La3AlO6 [Cmc21], (110) surface by DFT-r2SCAN -> adsorption energy of whole H2O in the try's functional -1.19 eV